Computed values

Crystal & Symmetry & Method & Remark & NbAl$_3$–MoAl$_3$ mixing energy (I4/mmm endmembers as reference) [meV atom⁻¹] \\
\hline
NbMo2Al9 & Fmmm & DFT (PBEsol) & doubtful: the cell and its end members may not have kept one structure & -6.964 \\